Simulation summary

compound & space group & system & method & remark & top zone-centre optical mode [1/cm] \\
\hline
IrNiCuAl$_{3}$ & P4mm & - & HSE06 & without LO-TO splitting & 414 \\
Ni2Co3Pd & P-6m2 & - & PET-OMat-S (machine-learned potential) & without LO-TO splitting & 282 \\
NbNiSi$_{2}$ & P4/nmm & - & HSE12s & doubtful; without LO-TO splitting & 392 \\
InAl4SbAs4 & Imm2 & +1.5% biaxial strain in the (001) plane & PBEsol & without LO-TO splitting & 354 \\
SrNi$_{2}$Si$_{2}$N & I4/mmm & +2% uniaxial strain along [100] & r²SCAN & without LO-TO splitting & 945 \\
RbNaAuSb & Ama2 & - & PBEsol & without LO-TO splitting & 185 \\
HfVInN & P$\bar{3}$m1 & - & MACE-MPA-0 (machine-learned potential) & without LO-TO splitting & 358 \\
ScBiSe$_{3}$ & P2$_{1}$/m & - & PBEsol & without LO-TO splitting & 270 \\
Cd$_{2}$Mg$_{3}$S$_{2}$Te$_{3}$ & R3m & +1% biaxial strain in the (0001) plane & HSE06 & without LO-TO splitting & 309 \\
W2ZnS4 & Fd-3m & - & r²SCAN & without LO-TO splitting & 442 \\
Hf4O & Pm-3m & - & MACE-MPA-0 (machine-learned potential) & without LO-TO splitting & 367 \\
Ba$_{2}$Ag$_{2}$AsBi & P$\bar{6}$m2 & - & HSE06 & without LO-TO splitting & 148 \\